formula & space group & system & method & remark & formation enthalpy [eV] \\
\hline
Sr$_{3}$AlO & Pm-3m & neutral hydrogen at an interstitial site ($\mathrm{H_{i}}$), 40-atom simulation cell, with respect to the elemental phases & GGA-PBEsol & - & -0.70 \\
In$_{5}$Al$_{2}$N$_{2}$P$_{5}$ & Imm2 & neutral hydrogen at an interstitial site ($\mathrm{H_{i}}$), 28-atom simulation cell, with respect to the elemental phases & r²SCAN & - & 1.68 \\
PdAu$_{3}$Cu$_{3}$Sn$_{5}$ & Cm & neutral tin monovacancy (VSn) (site 1 of 5), 36-atom simulation cell, with respect to the elemental phases & r²SCAN & doubtful: a label or description may not fit the structure that was computed & 1.28 \\
CaC$_{4}$O$_{4}$ & I4$_{1}$/amd & neutral carbon monovacancy (VC) (3-fold site), 36-atom simulation cell, with respect to the elemental phases & MACE-MPA-0 (machine-learned potential) & doubtful & 0.95 \\
Yb$_{2}$Sn & P6$_{3}$/mmc & neutral tin antisite on the ytterbium site (SnYb) (11-fold site), 36-atom host supercell, Sn-rich regime & SevenNet-l3i5 (machine-learned potential) & - & 0.29 \\
SrLa$_{2}$InN & P4/mmm & neutral strontium monovacancy (VSr), 30-atom simulation cell, with respect to the elemental phases & r2SCAN+D3(BJ)-ATM & - & 2.07 \\
ZnGa$_{2}$S$_{2}$Te$_{2}$ & P1 & neutral gallium antisite on the zinc site (GaZn), 35-atom simulation cell, with respect to the elemental phases & GGA-PBEsol & - & 1.13 \\
Ti2InGa & P4/mmm & neutral O interstitial, 32-atom cell, from the pure elements & BEEF-vdW & doubtful: it includes the strain energy of another functional's geometry & -2.73 \\